| crystal | symmetry | functional | ρ_calc [g/cm3] | ⟨dNN⟩ [Å] | unit cell dimension a [Å] | unit-cell parameter b [Å] | unit-cell parameter c [Å] | interaxial angle β in the conventional cell [degrees] |
|---|---|---|---|---|---|---|---|---|
| ScCr3W2 | Cm | r²SCAN | 11.02 | 2.564 | 9.724 | 3.034 | 6.132 | 108.7 |